Simulation summary

Task: estimate the PW91 result for Ba2LaNbO6 (C2/m) (-3.6% biaxial strain in the (001) plane).
Answer: calculated minimum direct energy gap 3.189 eV

Q: What does GGA-PBE give for monoclinic Ga₂AlAs₃ (#8) ([100] axis strained by -1.5%, remaining dimensions unchanged)?
A: The calculated band-gap energy is 0.57 eV.

Task: estimate the GGA-PBE result for CuPt-ordered InGaAs₂ (#160) (+1.5% equibiaxial strain in (0001)).
Answer: volume per atom 27.6 A^3/atom

Q: What does r²SCAN give for orthorhombic Ba₃HfSn₂S₉ (#65)?
A: The density ρ is 4.886 g/cm³, the ⟨dNN⟩ is 2.689 Å, the length of lattice vector a is 7.089 Å, the length of lattice vector b is 21.36 Å, the c lattice constant is 5.013 Å and the Ba-site bond distance averaged over the first neighbor shell is 3.508 Å.

Task: estimate the GGA-PBEsol result for orthorhombic PbSn (#22) (-0.5% equibiaxial strain in (100)).
Answer: density of states within about 0.2 eV of the Fermi energy 0.539 states/eV per atom, total energy per atom referenced to zero strain 0.518 meV per atom and average in-plane stress (tensile positive) -0.487 GPa

Task: estimate the GGA-PBEsol result for half-Heusler ScNiBi (F-43m).
Answer: lowest zone-centre optic mode frequency (negative when imaginary) 180.8 1/cm

Q: What does GGA-PBE give for tetragonal ScHf₂TaO₈ (#82) (remark: doubtful)?
A: The ⟨dNN⟩ is 2.010 Å, the c lattice constant is 10.45 Å and the Hf-site bond distance averaged over the first neighbor shell is 2.154 Å.

Task: estimate the GGA-PBEsol result for elpasolite-type Cs₂AgInF₆ (uniaxial strain ε = +1.5% along [001]).
Answer: volume per atom 18.4 A^3/atom

Task: estimate the GGA-PBE result for monoclinic SnGe (#8) (+1% equibiaxial strain in (001)).
Answer: volume per atom 24.3 A^3/atom

Q: What does rev-vdW-DF2 give for cubic WSe₂ (tungsten(IV) selenide) (#205)?
A: The density of states within about 0.4 eV of the Fermi energy is 1.148 states/eV per atom, the Voigt–Reuss–Hill shear modulus is 52.45 GPa, the E_Hill is 138.6 GPa, the E − E_2H is 640.9 meV per atom, the Poisson's ratio from the Hill-averaged bulk and shear moduli is 0.321 and the speed of sound (longitudinal, polycrystalline) is 4.582 km s⁻¹.
Experiment gives WSe2 (P63/mmc) a Young's modulus of 258.6 GPa (monolayer).

Task: estimate the RPBE result for 4H-germanium (+2.4% equibiaxial strain in (0001)).
Answer: average in-plane stress (tensile positive) 2.917 GPa

Task: estimate the PW91 result for orthorhombic Sc₄Fe₂InAl (#47).
Answer: ΔEf -0.30 eV per atom